DFT results

According to PBE+D3, C_i^{×} in 3C-carborundum (simulation box of 54 atoms) (remark: doubtful) has a total magnetic moment per cell of 0.000 μ_B. According to B3LYP, Cd substituting for Na in NaLaO2 (I41/amd) (1 in 8) (remark: doubtful) has a total magnetic moment per cell of 0.500 μ_B and a largest on-site spin moment of 0.096 μ_B. According to PBEsol, Hg_Ga in GaAlO3 (R3c) (1 of 8 replaced) has a total magnetic moment per cell of 1 μ_B and a largest on-site spin moment of 0.164 μ_B. According to PBE, a neutral F vacancy (site 3 of 4) in a sheet of BaPbSn2F8 (24-atom cell) has a total magnetic moment per cell of 1 μ_B and a largest on-site spin moment of 0.085 μ_B.